Computed values

formula	case	theory	remark	result
the gas-phase dissociative ionization e⁻ + Ta(NEtMe)2 → Ta(NEtMe)⁺ (rearranged) + NEtMe + 2 e⁻	-	ωB97M-V//ωB97X-D3(BJ)	not checked against measurements; a ground state's spin is unsure	0 K thermochemical limit for the reaction 10.47 eV
gaseous AlMe2Cl(AsH3)	-	PBE0-D3(BJ)	-	dipole moment μ 3.99 D; HOMO level -7.44 eV; theoretical energy difference between the LUMO and the HOMO 6.65 eV; zero-point vibrational correction 254.2 kJ/mol; molar entropy under standard conditions of pressure, 298 K 434 J/(mol K); harmonic frequency of the mode with the highest IR intensity 683 cm^-1
adsorbate-free Al(111)	C atom (in CH3; bonded to 3 H, and to Al of the surface) of reacted GaMe3 (split into C2H6Ga (on Al) and CH3 (on Al)), coverage 0.91 per nm²	RPBE ΔSCF on r²SCAN+rVV10 geometries	its lab check passed, but had no case like this; other products may be lower	C 1s core-electron binding energy (CEBE) from EF on a scale anchored to one measured line 283.12 eV
solid Rh(C6H10)(C5H5) (C6H10 has SMILES C=C(C)C(=C)C)	molecular crystal, space group P21/c, 4 formula units per primitive cell, hypothetical packing copied from the Co analogue	rev-vdW-DF2	-	mass per unit volume 1.715 g cm⁻³; lattice parameter along the unique axis 7.767 Å
reaction Ni(iPr-dad)2(g) + SiH4(g) → NiSi(s) + 10/3 CH3CHCH2(g) + 2 CH3CN(g) + 2 HCN(g) + 4 H2(g)	iPr-dad: 1,4-diisopropyl-1,4-diazabutadiene	r²SCAN+rVV10//rev-vdW-DF2	this method missed its lab check, putting depositions too far uphill	electronic contribution to the reaction energy 6.37 eV; Gibbs free energy of reaction at 200 °C and 1 bar partial pressure of each gas -1.86 eV; Gibbs free energy of reaction at 300 °C and 1 bar partial pressure of each gas -3.35 eV; Gibbs free energy of reaction at 400 °C and 1 bar partial pressure of each gas -4.84 eV
Hf_Al substitutional defect at the 180° DW on (21-30) in wz-AlN	an IDB* with a kink every 2½ cells, whose step moves those kinks, charge +1, one defect per 82 Å² of wall	r²SCAN+rVV10	not checked against measurements; uncorrected for its images' field, which can attract the wall	Eb to the domain wall (positive if attractive) 0.025 eV; defect energy offset between the two domains, magnitude 0.000 eV
N2H4* → NH2NH* + H* on EtCp-precovered Ru(0001) (1.9 EtCp/nm²)	1.59 nm² cell	harmonic transition-state theory on RPBE//rev-vdW-DF2	the reactant is unbound in this method, so this means little	log10(k1/s⁻¹), forward step, T = 200 °C 5.0; log10(k1/s⁻¹), forward step, T = 300 °C 6.5; log10(k1/s⁻¹), forward step, T = 400 °C 7.5
amorphous form of InGaZnO4	In atom (neighbours O at 2.05, 2.07, 2.13, 2.29 and 2.45 Å; nearest metal Zn at 3.17 Å; 2.66 Å from the defect) at an O vacancy holding two H (charge +1; as two H on metals; the missing O was bonded to 1 Ga and 3 Zn; nearest metals Zn at 1.8 Å, Zn at 1.9 Å, Zn at 2.6 Å, Ga at 3.1 Å and In at 3.4 Å)	LAK on r²SCAN geometries	a learned potential made the glass; the structure isn't a minimum in HSE06; this form is never the stable one in HSE06	s-like net spin within the atom's PAW radius -0.003 electrons; spin-up minus spin-down p occupancy of the atom's PAW sphere -0.004 electrons; d spin density integrated over the atom's PAW sphere -0.001 electrons